| Formula | Symmetry | Case | Method | Remark | Result |
|---|---|---|---|---|---|
| ZnInGaO4 | R3m | germanium substituting for indium (Ge_{In}) | HSE06 | this method missed its lab check | highest stable charge state 1 e; q_min (lowest stable charge state) 0.00 e |
| oxygen vacancy in amorphous mixed In–Zn oxide, metal ratio In:Zn = 1:3 | - | EF = E_CBM, μ = ½E(O2) | HISS | a learned potential made the glass; not checked against measurements | std. dev. over samples of the combined lowest formation energy and long-range migration barrier, charge +2 0.35 eV |
| Co (0001), bare | - | Mo(C6H6)2 adsorbed, 0.84 nm² surface unit cell, gas-phase pressure of 10 Pa | transition-state theory on r2SCAN+rVV10 | a structure isn't fully relaxed; crowded by its periodic images; the adsorbed molecule has a nearly broken bond | log10 of the equilibrium fractional coverage by the intact molecule at 250 °C, ignoring reactions 0.0 |
| an isolated pair of neutral P and Sr atoms | - | lowest electronic state found, relative to the separate atoms | scalar-relativistic Hartree-Fock | not checked against measurements | interaction energy at a separation of 0.5 Å 1152.8 eV; interaction energy at a separation of 0.6 Å 651.4 eV; interaction energy at a separation of 0.7 Å 402.4 eV; interaction energy at a separation of 0.8 Å 267.1 eV; interaction energy at a separation of 0.9 Å 182.9 eV; interaction energy at a separation of 1 Å 124.5 eV |